First-principles data

1. TlCs$_{4}$Cl$_{5}$ (I4): DFT-PBEsol V/N 39.2 Å³ per atom
2. SrTiF5 (C2/c): r2SCAN+rVV10 (remark: doubtful) conduction-band effective mass 5.02 m_e